compound, symmetry, system, theory, remark, result
amorphous Ga-Zn oxide (Ga:Zn = 2:1), -, "O atom (bonded to 3 Ga; 3.64 Å from the defect) (the lower in coupling of 2 such) at interstitial H (charge +1; as a hydroxyl; nearest metals Ga at 2.3 Å, Ga at 2.4 Å, Ga at 2.6 Å, Ga at 3.3 Å and Ga at 3.3 Å)", HSE06 on r2SCAN geometries, "such values missed their lab check; a learned potential made the glass; the sign means little, as η is near 1", ¹⁷O quadrupolar coupling constant C_Q 4.42 MHz
amorphous 4:2:3 indium-gallium-zinc oxide, -, "O atom (bonded to 3 In and 1 Zn; 3.97 Å from the defect) at interstitial H (charge -1; as a hydroxyl; nearest metals Zn at 2.4 Å, In at 2.7 Å, In at 2.8 Å, In at 2.8 Å and Ga at 3.4 Å)", DFT (r2SCAN), "such values missed their lab check; a learned potential made the glass; it may ionize in a larger cell; metals trap two of the electrons, and in HSE06 such forms are almost never as stable as charge +1; includes a lasting rearrangement of the glass; the sign means little, as η is near 1", ¹⁷O quadrupolar coupling constant C_Q -1.68 MHz; asymmetry parameter η of the electric field gradient tensor 0.94
bond cleavage in CH₃OH* yielding CH₃O* and H* on the (111) facet of Ir after preadsorption of 1.9 C5H4Et per nm², -, 1.61 nm² cell, rev-vdW-DF2, this method missed its lab check on clean surfaces' barriers, "intrinsic activation energy of the surface step, from the adsorbed reactant 0.64 eV; reverse activation energy relative to the separately adsorbed products 0.46 eV"
rhombohedral yttrium oxyfluoride, R3̄m, "vanadium-on-Y substitution, with the pure elements as reservoirs", hybrid DFT (HSE06), a hybrid suits this metal reservoir poorly; not checked against measurements, formation energy with the Fermi level at midgap 3.67 eV; defect charge state q (EF at midgap) 0.00 e; energy of formation for net charge +2 with the electron chemical potential at the VBM -1.66 eV; energy of formation for net charge +1 with the electron chemical potential at the VBM 0.60 eV; energy of formation for net charge 0 with the electron chemical potential at the VBM 3.67 eV; energy of formation for net charge -1 with the electron chemical potential at the VBM 8.50 eV
clean monoclinic ZrO₂(1̄11) slab, -, "Ta atom (bonded to 5 Cl, and to O of the surface) of intact adsorbed TaCl5, coverage 0.75 per nm²", HSE06 ΔSCF on r2SCAN+rVV10 geometries, "its lab check passed, but had no case like this; its calibration, in a metal, may not carry over; less sure for a transition metal in a compound", "Ta 4f7/2 core ionization energy (relative to the vacuum level of the surface with no adsorbate, calibrated using one experimental peak) 32.03 eV"
reactant complex of the gas-phase protolysis Sc(acac)3 + HCl → Sc(acac)2Cl + Hacac, -, "singlet; Hacac: acetylacetone (enol), acac: acetylacetonate", ωB97M-V//ωB97X-D3(BJ), not checked against measurements, ΔH_298 with respect to the isolated reactants -33.9 kJ/mol
amorphous In-Zn oxide (In:Zn = 1:1), -, "O atom (bonded to 3 In and 1 Zn; 2.99 Å from the defect) at an O vacancy holding two H (charge 0; as two H on metals; the missing O was bonded to 2 In and 2 Zn; nearest metals Zn at 2.0 Å, In at 2.1 Å, Zn at 2.5 Å, In at 2.7 Å and In at 3.4 Å)", LAK on r2SCAN geometries, such values missed their lab check; a learned potential made the glass; the structure isn't a minimum in HSE06, ¹⁷O quadrupolar coupling constant C_Q 3.29 MHz
reaction 6 W(s) + (CH3)2NNH2(g) → 2 W2N(s) + 2 WC(s) + 4 H2(g), -, -, rev-vdW-DF2, not checked against measurements, reaction energy (electronic) -2.21 eV; Gibbs free energy change at 200 °C for gaseous reactants and products each at 1 bar -4.57 eV; Gibbs free energy change at 300 °C for gaseous reactants and products each at 1 bar -4.87 eV; Gibbs free energy change at 400 °C for gaseous reactants and products each at 1 bar -5.18 eV
Ru(0001) with a quarter monolayer of atomic oxygen adsorbed at hcp hollows in a (2×2) arrangement, -, "C atom (bonded to 2 H, N and C) of intact adsorbed HNEtMe, coverage 0.99 per nm²", r2SCAN+rVV10, -, r(C-H) 1.09 Å; r(C-N) 1.49 Å; C–C bond length 1.52 Å; height h above the top non-H atom of the adsorbate-free slab 1.8 Å
hexagonal gallium nitride, -, "complex of a Be-on-Ga substitution and a Be-on-Ga substitution, charge -1, spin 1/2, about Cs symmetry, nucleus: N with 4 Ga at 1.94 to 1.96 Å, 3.0 Å from the atom with the most spin, mean of 2 alike", PBEsol on HSE06 geometries, -, a_iso(¹⁴N) 3.00 MHz; dipolar hyperfine coupling T of ¹⁴N (A∥ = A_iso + 2T) 2.20 MHz; ¹⁴N nuclear quadrupole coupling constant -0.14 MHz; spin-up minus spin-down electron count in the atom's Voronoi cell 0.040 electrons
beta-silicon nitride, -, "complex of a C-on-N substitution and a Si antisite on the N site, charge +1, spin 1/2, on the N site with 3 Si at a mean 1.73 Å and the N site with 3 Si at a mean 1.73 Å, about C1 symmetry, nucleus: C with 4 Si at 1.86 to 1.88 Å, part of the defect, 1.88 Å from the atom with the most spin", r2SCAN on HSE06 geometries, this charge is never the stable one; in a test radical the isotropic part was over 25% off the all-electron value, isotropic ¹³C hyperfine coupling constant -1.98 MHz; anisotropic ¹³C HFC A_aniso (A∥ = A_iso + 2A_aniso) 0.79 MHz
gaseous SbBr3, -, name: antimony tribromide, binary-encounter-Bethe (BEB) theory on Hartree-Fock orbitals with an ωB97M-V threshold, this method missed its lab check, peak value of the total electron ionisation cross-section Q_ion 15.7 Å²
Cl elimination from cyclo[CH(SiCl₂)CHCHCHCH]* to cyclo[CH(SiCl)CHCHCHCH]* + Cl* on HfSi(210) with Si termination (axes b < c < a), -, -, RPBE//rev-vdW-DF2, not checked against measurements, ΔrE for separately adsorbed species -0.55 eV
Y interstitial in a-NbN, -, "relaxed from the largest voids, mean over sites", DFT (r2SCAN), a learned potential made the glass, Bader charge of Y at the saddle point of the lowest-barrier hop 1.78 e; Bader volume of Y at the transition state of the easiest hop 13.7 Å^3; Y magnetic moment at the saddle point of the easiest hop 0 μB; nearest-neighbor distance of Y at the saddle point of the lowest-barrier hop 2.20 Å
macedonite (lead titanate), -, K-on-Ti substitution, r2SCAN with HSE06 band edges, the host's gap is unsure; the carriers probably lie mostly on the host's atoms, trap level Et − Ev (-1/-3) 0.48 eV; trap depth Ec − Et (-1/-3) 2.58 eV
theta-Al2O3, C2/m, "vacancy of Al, on the Al site with 4 O neighbours at a mean 1.77 Å, net spin 2 μB at charge -1 and 1 μB at charge -2, in a metastable form at charge -2", r2SCAN + one-dimensional multiphonon theory with HSE06 coupling, "other routes probably dominate; such values missed their lab check badly, and real capture can be far faster", "direct multiphonon hole capture cross-section at 300 K, charge state -2 2.7e-15 cm²"
"Zn-Sn codoped zincblende AlN with 25% and 25% of the cations replaced, respectively", -, "stress-free, one quasi-random Al24Zn12Sn12N48 cell", HSE06 on r2SCAN+rVV10 geometries, not checked against measurements, "VBM relative to wurtzite, aligned at the anions -0.11 eV; ΔEc relative to wurtzite (anion-aligned) -0.06 eV"
the reactant complex of the gas-phase protolysis WO(NH2)3F + NH3 → WO(NH2)4 + HF, -, singlet, ωB97M-V//ωB97X-D3(BJ), not checked against measurements, ΔH_298 with respect to the isolated reactants -19.1 kJ/mol
bilayer of HfSSe (Se-Hf-S from the bottom) on GaSe midway between AbbA BaC and AbbA CbA stacking, -, "sites lettered from the bottom, anions in capitals, strained to a common lattice", HSE06-D3(BJ) on r2SCAN+rVV10 geometries, not checked against measurements, potential step ΔV (upper minus lower vacuum) 39.4 mV
bare Al(111) surface, -, "ordered monolayer of the thiol C6H5F9S (R-SH → RS* + ½ H2, R = 1H,1H,2H,2H-perfluorohexyl), 2.9 molecules per nm², 1 per cell", rev-vdW-DF2, this kind of calculation missed its lab check, "film thickness from the topmost atom of the uncoated substrate to the topmost atom of the monolayer, ignoring hydrogen 8.2 Å"
near-interface Ge vacancy in SiO₂/Si₀.₅Ge₀.₅(001) (Si₀.₅Ge₀.₅ pseudomorphic to Si), -, "9.1 Å into the Si0.5Ge0.5 from interface 2, at a site bonded to 2 Ge + 2 Si", hybrid DFT (HSE06), one site in one model; one charge is only metastable; a nearby site is lower; a lower state of another sort isn't counted; not converged with the cell's size; this method missed its lab check, "-2/-3 CTL relative to the Si₀.₅Ge₀.₅ VBM 1.00 eV; E_CBM(Si₀.₅Ge₀.₅) − ε(-2/-3) -0.27 eV; (-2/-3) charge transition level above the VBM of amorphous SiO₂ 5.71 eV; Ec − E(-2/-3), amorphous SiO₂ 1.77 eV"
the reaction Ti(N(CH3)2)2Cl2* → Ti(N(CH3)2)2Cl* + Cl* on Al-terminated γ-TiAl(110) precovered with 5.8 C2H5 per nm², -, 1.37 nm² cell, harmonic transition-state theory on RPBE//rev-vdW-DF2, "the barrier may be too high, as the path starts above the reactants' lowest state; the surface itself rearranges; may include the slab's own magnetism; the program warned about an electronic state; the layer rearranges into a higher form than its reference, and a lower one may exist; may include a further rebuilding of the surface; may be too fast, as any rise to the separated fragments isn't counted", "log10 of the probability of reaction per impinging gas molecule at 300 °C, provided the layer does not block it -30.3"
Al(CH₃)F* → Al(CH₃)* + F* on a RhAl(110) slab (Al/Rh-terminated) with a preadsorbed Al(CH₃) coverage of 6.9 nm⁻², -, 1.01 nm² cell, optB88-vdW//rev-vdW-DF2, "this method puts whole depositions too far uphill; the layer rearranges into a higher form than its reference, and a lower one may exist; an adsorbed state may be short-lived; the surface itself rearranges", ΔrE for separately adsorbed species 0.23 eV
w-aluminum nitride, -, "complex of a Be-on-Al substitution and a N vacancy, charge -1, spin 1/2, about Cs symmetry, nucleus: Al with 3 N at 1.92 to 1.96 Å, 2.98 Å from the atom with the most spin, mean of 2 alike", DD-PBE0 on HSE06 geometries, -, spin-up minus spin-down electron count in the atom's Voronoi cell 0.157 electrons
"initially adsorbate-free CoSi₂(111) with an outermost Si-Co-Si trilayer, bearing 0.9 adsorbed N atoms per nm²", -, "removal of one surface atom as Co(g), 1.10 nm² cell", rev-vdW-DF2//r2SCAN+rVV10, "not checked against measurements; a rebuilt layer, which a real surface needn't reach; an upper bound; r2SCAN+rVV10's magnetism here may be an artefact", "minimum removal energy over the sites sampled, any ligands coming from the surface 5.83 eV"
an As vacancy near the interface of HfO2 on GaAs(110), -, "0.9 Å into the GaAs from interface 1, the upper (110) face of GaAs against HfO2, at a site bonded to 3 Ga + 1 Hf", hybrid DFT (HSE06), one site in one model; a metastable level; includes a wider rearrangement of the stack; not converged with the cell's size; this method missed its lab check, "(0/-1) charge transition level above the VBM of amorphous HfO₂ 3.99 eV; Ec − E(0/-1), amorphous HfO₂ 1.56 eV"
amorphous oxide of In and Ga in the atomic ratio 2:1, -, "O atom (neighbours Ga at 1.85 Å (which has 4 O), In at 2.19 Å (5 O), In at 2.20 Å (6 O), In at 2.39 Å (6 O); 2.52 Å from the defect) at an O vacancy (charge +2; the missing O was bonded to 3 In; nearest metals In at 1.8 Å, In at 2.1 Å, In at 2.5 Å, In at 3.3 Å and Ga at 3.3 Å), 1 eV broadening, energy scale calibrated to ZnO's measured peak", LAK with a full core hole on r2SCAN geometries, such values missed their lab check; a learned potential made the glass; includes a lasting rearrangement of the glass, oxygen K-edge XAS onset (0.25 Mb cross-section threshold) 531.99 eV; centroid energy of the O K-edge absorption spectrum between 528 and 548 eV 538.48 eV; O K-edge XAS peak position (1st of 4 peaks) 533.3 eV; O K-edge absorption peak energy (2nd of 4 peaks) 538.5 eV; energy of the 3rd of 4 peaks in the O K-edge XAS spectrum 541.5 eV; O K-edge XAS peak position (4th of 4 peaks) 546.9 eV
H₂SO₄-induced Ti–N bond rupture in the oxidized titanium nitride surface model Ti(OH)₃-NHTi(OH)₃ under aqueous conditions, -, "3 further explicit waters, etchant at 1 mol/L, its parts already together, a path on which the metal first binds the new group", ωB97M-V/C-PCM//B3LYP-D4, "this method missed its lab check; the change with temperature is unreliable; the metal has fewer neighbors than in many solids, so may react far more easily than its film; the metal may hold too few waters; ωB97M-V's barriers on metals are below measured ones; forms with a further bridge, which can be much lower, were left out", "log10 k (Eyring, per bond, k in s⁻¹, 80 °C, 1 M preassociated etchant) 8.7; log10 k (Eyring, per bond, k in s⁻¹, 160 °C, 1 M preassociated etchant) 9.7"
amorphous oxide of In and Ga in the atomic ratio 3:1, -, "Ga atom (with a share of the trapped electrons; neighbours O at 1.84, 1.85 and 2.01 Å; nearest metal In at 2.68 Å; 1.64 Å from the defect) at an O vacancy (charge 0; the missing O was bonded to 2 In and 1 Ga; nearest metals In at 1.6 Å, Ga at 1.6 Å, In at 2.3 Å, In at 3.2 Å and Ga at 3.5 Å)", HSE06 on r2SCAN geometries, such values missed their lab check; a learned potential made the glass, C_Q (e²qQ/h) of ⁷¹Ga 29.3 MHz; asymmetry parameter η of the electric field gradient tensor 0.27
amorphous organosilica (SiCOH) with a quarter of its siloxane linkages replaced by Si-CH₂-Si (represented by Si₃₂C₁₆O₄₈H₃₂), -, "reaction Si-O + CH3OH → Si-OCH3 + H-O of one molecule with one Si-O bond, at one 1.62 Å bond picked as typical, with the attacked Si bonded to 3 O and 1 C, and the leaving O to 2 Si at an angle of 133° to the bond", r2SCAN on r2SCAN+rVV10 geometries, the same calculation in r2SCAN+rVV10 missed its lab check on reaction energies; the glass is a bond-switching model, ΔEr with respect to the isolated gas molecule and the empty glass host (exothermic if < 0) 1.42 eV
amorphous oxide of In and Zn in the atomic ratio 1:5, -, "O atom (bonded to 2 In and 2 Zn; 3.84 Å from the defect) at an O vacancy with one H 4.0 Å away (charge -1; as H on metal; the missing O was bonded to 4 Zn; the metals nearest to the vacant site are In at 1.9 Å, Zn at 2.0 Å, Zn at 2.0 Å, Zn at 2.0 Å and In at 3.2 Å)", LAK on r2SCAN geometries, "such values missed their lab check; a learned potential made the glass; it may ionize in a larger cell; metals trap two of the electrons, and in HSE06 such forms are almost never as stable as charge +1", ¹⁷O quadrupolar coupling constant C_Q -2.64 MHz
h-boron nitride, -, "complex of an Al-on-B substitution and a B antisite on the N site, at the measured lattice, charge +1, spin 1/2, about Cs symmetry, nucleus: N with 3 B at 1.51 Å and 1 Al at 1.99 Å, 3.87 Å from the atom with the most spin", r2SCAN on HSE06 geometries, -, ¹⁴N nuclear quadrupole coupling constant 0.37 MHz; spin-up minus spin-down electron count in the atom's Voronoi cell 0.011 electrons